DFT results

## Ge₂Sb₂Te₅ (Cm)
vdW-DF-cx results
remark: doubtful: it includes the strain energy of another functional's geometry
formation energy: -0.08 eV/atom
experiment: Ge2Sb2Te5 (layered tetradymite-like, P-3m1): formation enthalpy -96.16 kJ/mol, or -0.1107 eV/atom (298 K, silver-saturated, extrapolated from 455-505 K, EMF of galvanic cells)